Calculated properties

| Compound | Case | Theory | Remark | Result |
|---|---|---|---|---|
| a-SiO2 (4.1 OH/nm²) | band of the umbrella of CH3 bonded to C (mixed with the wag of CH2 bonded to C and N; 2 modes per cell) at the reacting site before the step O-H* + (O)2Hf(NEtMe)2* → (O)3Hf(NEtMe)* + HNEtMe (earlier: Hf(NEtMe)4 binds at O-H and loses NEtMe as HNEtMe, then the grafted group loses NEtMe as HNEtMe to another O-H), supercell cross-section 1.5 nm² | r²SCAN+rVV10 | such values missed their lab check in r2SCAN+rVV10; one small patch, and a learned potential made the glass | intensity-weighted harmonic frequency ΣI_iω_i/ΣI_i 1390 cm⁻¹ |
| hydroxylated α-Al2O3(0001) (15.3 bridging OH/nm²) | band of the O-H stretch of weakly hydrogen-bonded OH bonded to two Al (the higher in wavenumber of 2 such; one mode per cell) at the reacting site before the step O-H* + O-SiMe2(NMe2)* → (O)2SiMe2* + HNMe2 (earlier: SiMe2(NMe2)2 binds at O-H and loses NMe2 as HNMe2), supercell cross-section 1.4 nm² | DFT-PBEsol | such values missed their lab check in r2SCAN+rVV10 | harmonic wavenumber 3751 cm⁻¹ |